First-principles data

* CaLaCuTe3 in Cmcm, neutral native Cu interstitial, pure-element reservoirs, 36-atom supercell: MS0 (remark: doubtful: it includes the strain energy of another functional's geometry) formation energy 1.2 eV
* Ti2Pt2In in P4/mbm: PET-MAD-S 1.6 (machine-learned potential) elastic stiffness c44 65.15 GPa, Hill-averaged Poisson ratio 0.343, isotropic aggregate V_P 4.300 km s⁻¹, aggregate shear-wave velocity V_S 2.103 km s⁻¹, Debye temperature from elastic constants 272.6 K
* Mo2V2S5Te3 in Cm, Te-site Se (site 3 of 3), site fraction 1/6: r2SCAN+D3(BJ) DOS near E_F (about ±0.4 eV) 0.513 states/eV per atom
* MnIr2Al4(0001) surface in R-3m, t_film = 20.1 Å: MVS net magnetic moment μ 0.5 μB/atom
* Ga7N2P2As3 in P1, S substituting for N (site 2 of 2), 1 in 4: MACE-MPA-0+D3(BJ) (machine-learned potential) ΔE_sub -1.4 eV
* Ag2HPS4 in P1: PET-OMat-S (machine-learned potential) G_H 9.87 GPa, E_VRH 25.37 GPa, Hill-averaged Poisson ratio 0.285, isotropic aggregate V_P 2.972 km s⁻¹, aggregate shear-wave velocity V_S 1.629 km s⁻¹, Debye temperature from elastic constants 196.1 K
* lithium niobite (LiNbO2), Nb-site Mn, site fraction 1/8: HSE calculated HOMO-LUMO energy gap ΔE_HL 0.588 eV, M_tot per cell 2 μ_B, max. atomic spin moment m_s 3.916 μ_B
* RuRhAlSi(110) surface in F-43m, t_film = 8.3 Å: vdW-DF3-opt1 DOS near E_F (about ±0.2 eV) 0.422 states/eV per atom
* SnGe7Si4 in Pm, As substituting for Si (next to 3 Ge and 1 Si), 12.5% As: WC calculated HOMO-LUMO energy gap ΔE_HL 0.000 eV
* Nb9Pd25Au2 in C2, far pair: HSE12s DOS near E_F (about ±0.4 eV) 0.410 states/eV per atom
* GaBNP, atomically thin sheet: DFT-LDA conduction band minimum below the vacuum level 4.3 eV
* Al5PAs2Sb2 in R3m, neutral Al vacancy defect (site 1 of 5), 40 atoms per supercell: HSE calculated width of the largest electronic gap close to E_F 0.842 eV, calculated HOMO-LUMO energy gap ΔE_HL 0.000 eV